{"compound": "molybdenum", "space_group": "Im3̄m", "system": "complex formed by two interstitial carbon atoms, supercell of 108 sites, d(C–C) = 1.48 Å, no host neighbors in common, CN(C–Mo) = 4 each", "method": "r²SCAN", "remark": "not checked against measurements; the interaction reaches far, so further shells and periodic images may matter", "binding energy E_b (positive values indicate an attractive interaction) [eV]": -1.724}
{"compound": "α-quartz silicon(IV) oxide", "system": "nearest-neighbor Ga(Si)–P(Si) pair, charge -1, spin 1/2, about C1 symmetry, nucleus: O with 2 Si at 1.62 Å, 4.13 Å from the atom with the most spin", "method": "HSE", "remark": "this charge is never the stable one", "¹⁷O Fermi contact term [MHz]": -5.58, "electron–nuclear dipolar coupling constant T for ¹⁷O (A∥ = A_iso + 2T) [MHz]": -1.76, "¹⁷O quadrupole coupling constant [MHz]": -4.95, "electric field gradient asymmetry parameter": 0.30, "net spin within the atom's Voronoi cell [electrons]": 0.010, "s-orbital spin population in the atom's PAW sphere [electrons]": 0.001}
{"compound": "gaseous RhBr4⁺", "system": "singlet, cation of: rhodium tetrabromide", "method": "PBE0-D3(BJ)//ωB97X-D3(BJ)", "singlet–triplet splitting ΔE_ST (triplet minus singlet, no ZPE) [eV]": 0.58, "quintet-state electronic energy relative to the singlet state [eV]": 0.70}
{"compound": "amorphous Al₂O₃ with 7.2×10¹⁴ OH/cm²", "system": "reaction O-H* + MoO2Cl2 → O-MoO2Cl* + HCl at a full inhibitor layer of acetylacetone (enol) (bound by Hacac + OH* → C5H7O2* + H2O; 3.6 per nm²), 1.11 nm² surface unit cell, gas-phase pressure of 10 Pa", "method": "transition-state theory on r²SCAN+rVV10", "remark": "not checked against measurements; one patch of a glass that a learned potential made; the slab has a lower form; with estimated vibrations", "Arrhenius activation energy of the reaction from the adsorbed state at 400 °C [eV]": 1.06, "lg(A/s⁻¹) for the forward reaction of the adsorbed reactant, T = 400 °C": 12.1, "log10 of the surface reaction rate constant relative to the adsorbed state, k in s⁻¹, T = 400 °C": 4.2, "log10 of the backward rate constant (s⁻¹) at 400 °C": 10.7, "Arrhenius activation energy of the gaseous product's desorption step, 400 °C [eV]": 0.37, "log10 of the pre-exponential factor for product desorption in s⁻¹ at 400 °C": 15.3}
{"compound": "gas-phase dissociative ionization e⁻ + Ir(Me-amd)(CO) → Ir(Me-amd) + CO⁺ + 2 e⁻", "system": "Me-amd: N,N'-dimethylacetamidinato", "method": "r²SCAN-D4//ωB97X-D3(BJ)", "remark": "not checked against measurements", "thermochemical threshold E_th(0 K) [eV]": 17.44}
{"compound": "dissociation of adsorbed HCO into adsorbed CO and adsorbed H on the Si-terminated (021) surface of C49-TiSi₂ (indexed with a < c < b)", "method": "RPBE//rev-vdW-DF2", "remark": "not checked against measurements", "Δ_rE for separately adsorbed species [eV]": -0.14}
{"compound": "platinum monosilicide", "space_group": "Pnma", "system": "(110) face, outer planes as cut: Si/Pt/Pt/Si at depths of 0.0/0.5/0.6/1.1 Å, axes: 5.7 × 3.6 × 6.0 Å", "measured": "PtSi (Pnma): work function = 4.97 eV", "method": "rev-vdW-DF2", "remark": "not checked against measurements", "workfunction [eV]": 5.06}
{"compound": "non-crystalline InGaZnO₄ formed by cooling at 3 kelvin per picosecond", "system": "O atom (bonded to 2 In and 1 Zn at 1.97 to 2.14 Å), defect-free quenched configuration #7", "method": "r²SCAN with semicore states", "remark": "such values missed their lab check; a learned potential made the glass; the sign means little, as η is near 1", "¹⁷O C_Q [MHz]": 3.76}
{"compound": "amorphous Ga-Zn oxide (Ga:Zn = 1:1)", "system": "H atom (neighbours Ga at 1.62 Å (which has 3 O), Zn at 1.93 Å (3 O); nearest O at 2.77 and 2.92 Å) at an O vacancy holding one H (charge 0; as H on metal; the missing O was bonded to 2 Ga and 1 Zn; nearest metals Zn at 1.8 Å, Ga at 1.9 Å, Ga at 2.1 Å, Zn at 3.4 Å and Ga at 3.5 Å)", "method": "LAK on r²SCAN geometries", "remark": "a learned potential made the glass; this form is never the stable one in HSE06", "s-orbital spin population in the atom's PAW sphere [electrons]": 0.016}
{"compound": "iridium", "space_group": "Fm3̄m", "system": "Ta substituting for Ir at the unstable stacking fault for 1/6[112̄] slip on (111)", "method": "r²SCAN", "QTAIM charge of Ta in the site adjacent to the fault plane [e]": 1.76, "shortest interatomic distance from Ta at the site adjacent to the fault plane (closest site) [Å]": 2.671, "Bader charge of Ta far from the fault [e]": 1.76, "shortest interatomic distance to Ta at a site far from the fault [Å]": 2.712, "ΔV_rel at a site remote from the fault plane [Å³]": 2.8}
{"compound": "iPrOH adsorbed on hydroxylated monoclinic HfO2(-111), with 2.3 terminal OH and 2.3 bridging OH per nm²", "system": "undissociated, 0.76 molecules/nm²", "method": "RPBE-D3//r²SCAN+rVV10", "remark": "not checked against measurements", "adsorption energy, negative when adsorption is favourable [eV]": -1.25}
{"compound": "surface reaction C₂H₅* → CH₃CH* + H* on the Si-terminated IrSi(011) surface (axes b < a < c)", "method": "harmonic transition-state theory on r²SCAN+rVV10//rev-vdW-DF2", "remark": "the same calculation in rev-vdW-DF2 missed its lab check on barriers", "log10 of the forward rate constant in s⁻¹ at 200 °C": 2.7, "log10 of the forward rate constant in s⁻¹ at 300 °C": 4.4, "log10 of the forward rate constant in s⁻¹ at 400 °C": 5.6, "log10 of the reverse reaction rate per site in s⁻¹ at unit coverages and 300 °C": 7.3}